First-principles data

| Crystal | Symmetry | Case | Functional | Remark | Surface energy per unit area [J/m2] |
|---|---|---|---|---|---|
| (0 0 1) TaVO2(PO4)2 surface | P4/n, #85 | - | DFT-r2SCAN | - | 0.19 |
| (1 0 3) Pt2HgIn surface | I4/mmm, #139 | - | DFT-PBE | - | 0.51 |
| (2 1 1) ThRhC2 surface | Amm2, #38 | - | DFT-r2SCAN | - | 1.60 |
| CaLa2PtGe2 | Pnma | (201) surface | DFT-r2SCAN | - | 0.90 |
| (0 0 1) SrPd2As2 surface | P4/mmm, #123 | another cut of the same face | DFT-r2SCAN | - | 0.82 |
| (01-18) Mg3Ti2O5 surface | R-3m, #166 | - | DFT-r2SCAN | may be polar | 1.61 |
| ThPtAlGe2 | I4mm | (100) surface | r²SCAN+rVV10 | - | 1.16 |
| (0 1 0) Ba2MgSi2 surface | Cmcm, #63 | - | DFT-r2SCAN | - | 0.27 |